Simulation summary

| crystal | symmetry | system | method | remark | result |
|---|---|---|---|---|---|
| niobium carbide (NbC) | Fm-3m, cubic | point defect Ge_{i} | PBEsol on r2SCAN geometries | not checked against measurements; the ideal crystal is unstable in this method; it pushes an atom of C off its site | dissolution energy of Ge, referenced to bulk Ge 7.48 eV |
| interstitial Cl in the subsurface of Si/Ti-terminated Ti5Si3(0001) | - | Cl: 2.1 at./nm², strongest-binding site ≤ 2.15 Å deep | rev-vdW-DF2 | this method missed its lab check on pure metals; run without spin, though it may be magnetic | energy change on inserting one Cl atom into the solid from gaseous HCl with evolution of ½ H2 gas (negative if energy is released) -0.77 eV; E − E(Cl on surface) 2.05 eV |
| amorphous In-Ga-Zn oxide (In:Ga:Zn = 2:1:3) | - | O atom (neighbours Zn at 1.94 Å (which has 4 O), Ga at 1.99 Å (5 O), Zn at 2.16 Å (5 O), In at 2.27 Å (6 O)), defect-free, quenched sample 6, 1 eV broadening, energy scale calibrated to ZnO's measured peak | r2SCAN with a full core hole | such values missed their lab check; a learned potential made the glass | O K-edge absorption threshold (taken at a cross-section of 0.25 Mb) 532.00 eV; O K-edge XAS centroid (528–548 eV) 538.43 eV; O K-edge XAS peak position (1st of 2 peaks) 533.9 eV; energy of the 2nd of 2 maxima in the oxygen K-edge X-ray absorption spectrum 538.6 eV |
| Au(111) (clean) | - | band of the symmetric Si-C stretch of CH3 bonded to Si (one mode per cell) at the reacting site after the step SiMe3(NMe2) → SiMe3* + NMe2*, A_cell = 1.2 nm² | r2SCAN+rVV10 | such values missed their lab check in r2SCAN+rVV10; the real surface's full reconstruction is left out; the product may have lower forms | harmonic frequency 617 cm-1; harmonic frequency of the deuterated isotopologue (D replacing H) 556 cm-1 |
| AlN(10-10), with one OH on each top Al and one H on each top N | - | N atom (bonded to 2 C and Hf; one of 4 alike) of intact adsorbed Hf(NMe2)4, coverage 1.08 per nm² | PBEsol ΔSCF on r2SCAN+rVV10 geometries | its lab check passed, but had no case like this; the surface is metastable, as it has a lower form; at best metastable, as a reacted form is lower | N 1s binding energy (referenced to the vacuum level of the adsorbate-free surface, calibrated to one measured line) 402.02 eV; N 1s CLS relative to the substrate component 0.15 eV |
| a-In-Zn-O (cation ratio In:Zn = 2:1) | - | O atom (bonded to 2 In and 2 Zn; to 3 In and 2 Zn without the defect; 3.00 Å from the defect) at an O vacancy holding one H (charge -1; as H on metal; the missing O was bonded to 3 In; nearest metals In at 1.7 Å, In at 2.3 Å, In at 2.5 Å, In at 3.0 Å and In at 3.0 Å) | DFT-r2SCAN | such values missed their lab check; a learned potential made the glass; the structure isn't a minimum in HSE06; it may ionize in a larger cell; metals trap two of the electrons, and in HSE06 such forms are almost never as stable as charge +1 | C_Q(¹⁷O) 4.39 MHz; ηQ 0.51 |
| cubic Y2O3 | - | Si_{Y}-Ca_{Y} pair, charge -1, spin 1/2, on the Y site with 6 O at a mean 2.28 Å and the Y site with 6 O at a mean 2.28 Å, about C1 symmetry, nucleus: O with 4 Y at 2.23 to 2.30 Å, 4.25 Å from the atom with the most spin | r2SCAN on HSE06 geometries | this charge is never the stable one | CQ(¹⁷O) -1.08 MHz; net spin within the atom's Voronoi cell 0.067 electrons |
| the reaction SiI3N(CH3)2* → N(CH3)2* + SiI3* on Si-terminated HfSi(210) (axes b < c < a) | - | - | harmonic transition-state theory on rev-vdW-DF2 | this method missed its lab check on barriers; an adsorbate has partly split; it probably has a faster way to split; only an estimate, as no saddle converged | log10(kf/s⁻¹) at 200 °C 10.3; log10(kf/s⁻¹) at 300 °C 10.6; log10(kf/s⁻¹) at 400 °C 10.7; log10 kb (s⁻¹ per site, unit coverages) at 300 °C 5.0 |
| the reaction CHCHCHCHCH* → CHCHCHCH* + CH* on Al-terminated Ni2Al3(10-11) | - | - | optB88-vdW//rev-vdW-DF2 | the same calculation in rev-vdW-DF2 missed its lab check | activation energy from the adsorbed reactant 0.86 eV |
| the gas-phase ion-pair formation e⁻ + Pt(CO)2(PMe3) → Pt(CO)2⁻ + PMe3⁺ + e⁻ | - | - | B2GP-PLYP-D3(BJ)//ωB97X-D3(BJ) | not checked against measurements | thermodynamic threshold (T = 0 K) 8.36 eV |
| hydroxylated monoclinic HfO2(-111), with 2.3 terminal OH, 2.3 bridging OH and 2.3 H2O per nm² | - | reaction O-H* + ZrCp(NMe2)3 → O-Zr(C5H5)(NMe2)2* + HNMe2 (first ligand exchange), 1.31 nm² cell | r2SCAN+rVV10 | this method missed its lab check on barriers | activation energy with respect to the adsorbed reactant 0.20 eV; relative energy of the transition state (zero = separated reactants) -0.91 eV; Eb,rev referenced to the adsorbed products 0.40 eV |
| a-In-Ga-O (cation ratio In:Ga = 3:1) | - | In atom (bonded to 5 O and 1 H; to 6 O without the defect; 2.04 Å from the defect) at interstitial H (charge -1; as H on metal; nearest metals In at 1.8 Å, In at 2.0 Å, Ga at 2.9 Å, In at 3.1 Å and In at 3.3 Å) | DFT-r2SCAN | not checked against measurements; a learned potential made the glass; usually not the lowest form at this charge; without the cell's charged background, about 0.2 eV higher per unit of positive charge; with the core hole its sign may differ | initial-state contribution to the In 1s binding energy shift from the average over In atoms in the defect-free film 0.03 eV; defect-induced initial-state shift in the In 1s binding energy of the same atom 0.02 eV |
| CH3 on ruthenium(0001) with a chd precoverage of 1.9 per nm² | - | 1.59 nm² cell, chd: 1,3-cyclohexadiene | r2SCAN+rVV10//rev-vdW-DF2 | the same calculation in rev-vdW-DF2 missed its lab check on clean surfaces | adsorption energy, with more negative values meaning stronger binding -2.26 eV |
| RuCp2 adsorbed on bare β-Si3N4(10-10) | - | molecular adsorbate, areal density 0.76 nm⁻² | HSE06-D3//r2SCAN+rVV10 | not checked against measurements | Ead (negative values indicate attraction to the surface) -2.02 eV |
| free-standing (100) slab of tetragonal (P42/nmc) Hf0.5Zr0.5O2 with 8 cation layers | - | top and bottom each with 3 extra O as peroxide per 37 Å² cell, alternating atomic layers of Hf and Zr, (hkl) in the 3.6 × 3.6 × 5.2 Å setting | r2SCAN+rVV10 | not checked against measurements; it may have no barrier to the lower form; only metastable | ⟨d_bond⟩ in cation layer 7 from the higher-E_vac face 2.139 angstrom; ⟨d_bond⟩ in cation layer 8 from the higher-E_vac face 2.145 angstrom |
| gas-phase silylation Ir(acac)(CO)2 + Si2Cl6 → Ir(SiCl3)(CO)2 + SiCl3OC(CH3)(CHC(CH3)(O)) | - | acac: acetylacetonate | transition-state theory with Eckart tunneling on ωB97M-V//ωB97X-D3(BJ) | not checked against measurements; part of the path wasn't followed, so the barrier may be higher; the pair may be trapped as a complex | log10 of the bimolecular rate constant in cm³/(molecule·s) at 100 °C (high-pressure limit) -31.3; log10 of the bimolecular rate constant in cm³/(molecule·s) at 200 °C (high-pressure limit) -28.0; log10 of the bimolecular rate constant in cm³/(molecule·s) at 300 °C (high-pressure limit) -25.9; log10 of the bimolecular rate constant in cm³/(molecule·s) at 400 °C (high-pressure limit) -24.3 |